Simulation summary

monoclinic HfO2 (P21/c), barium–sulfur complex (BaHf–SO), charge +1, spin 1/2, on the O site with 3 Hf at a mean 2.08 Å, about C1 symmetry, nucleus: Ba with 7 O at 2.34 to 3.36 Å and 1 S at 2.84 Å, part of the defect, 2.84 Å from the atom with the most spin / PBEsol on HSE06 geometries (remark: this charge is never the stable one) / net spin on the atom (in its Voronoi cell) 0.027 electrons
diamond cubic Si, gallium–sulfur complex (GaSi–SSi), charge 0, spin 1/2, about C3v symmetry, nucleus: Si with 4 Si at 2.36 Å, 5.88 Å from the atom with the most spin, mean of 3 alike / HSE (remark: probably depends on the cell's size) / net spin on the atom (in its Voronoi cell) 0.004 electrons / net s spin on the atom (in its PAW sphere) 0.002 electrons / net p spin on the atom (in its PAW sphere) 0.001 electrons
4H-SiC, carbon–sulfur complex (CSi–SC), 4H polytype, charge +1, spin 1/2, on the hexagonal site of C and the quasi-cubic site of Si, about Cs symmetry, nucleus: C with 4 Si at 1.87 to 1.90 Å, 4.34 Å from the atom with the most spin, mean of 2 alike / r2SCAN on HSE06 geometries / net spin on the atom (in its Voronoi cell) 0.014 electrons
ZrSiO4 (I41/amd), vacancy–vacancy complex (VO–VO), charge -3, spin 1/2, about C1 symmetry, nucleus: Si with 4 O at 1.59 to 1.64 Å, 3.21 Å from the atom with the most spin / DD-PBE0 on HSE06 geometries / net spin on the atom (in its Voronoi cell) 0.006 electrons
ordered Hf0.5Zr0.5O2 (Pc), lanthanum–titanium complex (LaZr–TiHf), polar orthorhombic phase, Hf and Zr in alternate (001) planes, charge -2, spin 1/2, about C1 symmetry, nucleus: Zr with 7 O at 2.05 to 2.26 Å, 3.47 Å from the atom with the most spin / r2SCAN on HSE06 geometries / net spin on the atom (in its Voronoi cell) 0.001 electrons
α-quartz SiO2 (P3221), Cd on Si's site, charge +1, spin 3/2, about C1 symmetry, nucleus: Si with 4 O at 1.60 to 1.67 Å, 1.67 Å from the atom with the most spin / DD-PBE0 on HSE06 geometries (remark: a lower, rearranged state exists) / net spin on the atom (in its Voronoi cell) 0.003 electrons
monoclinic ZrO2 (P21/c), La on Zr's site next to N on O's site, charge +3, spin 1/2, on the O site with 3 Zr at a mean 2.09 Å, about C1 symmetry, nucleus: La with 6 O at 2.21 to 2.43 Å and 1 N at 3.00 Å, part of the defect, 3.0 Å from the atom with the most spin / DD-PBE0 on HSE06 geometries / net spin on the atom (in its Voronoi cell) -0.001 electrons
wurtzite GaN (P63mc), As on N's site next to Fe on Ga's site, charge +1, spin 2, about C3v symmetry, nucleus: N with 1 Fe at 1.91 Å and 3 Ga at 1.95 to 1.98 Å, 1.91 Å from the atom with the most spin, mean of 3 alike / r2SCAN on HSE06 geometries (remark: may be spin-contaminated) / net spin on the atom (in its Voronoi cell) 0.152 electrons
beta-Si3N4 (P63/m), Hf on Si's site next to Hf on Si's site, charge -1, spin 1/2, about C1 symmetry, nucleus: Hf with 5 N at 1.98 to 2.79 Å, part of the defect and with the most spin, mean of 2 alike / r2SCAN on HSE06 geometries / net spin on the atom (in its Voronoi cell) 0.279 electrons
C (Fd-3m), substitutional rhodium dopant (RhC), charge 0, spin 1/2, about C3v symmetry, nucleus: Rh with 12 C at 1.83 to 2.57 Å, part of the defect, 1.83 Å from the atom with the most spin / r2SCAN on HSE06 geometries / net spin on the atom (in its Voronoi cell) 0.271 electrons
rutile SnO2, fluorine–gallium complex (FO–GaSn), charge +1, spin 1/2, about Cs symmetry, nucleus: Sn with 6 O at 2.01 to 2.20 Å, 2.2 Å from the atom with the most spin / HSE / net spin on the atom (in its Voronoi cell) -0.006 electrons / net s spin on the atom (in its PAW sphere) -0.003 electrons / net p spin on the atom (in its PAW sphere) -0.006 electrons / net d spin on the atom (in its PAW sphere) -0.003 electrons / net f spin on the atom (in its PAW sphere) 0.001 electrons
diamond-cubic Ge (Fd-3m), C on Ge's site next to interstitial H, at the measured lattice, charge 0, spin 1/2, about C3v symmetry, nucleus: Ge with 4 Ge at 2.43 to 2.45 Å, 3.78 Å from the atom with the most spin, mean of 3 alike / PBEsol on HSE06 geometries / net spin on the atom (in its Voronoi cell) 0.033 electrons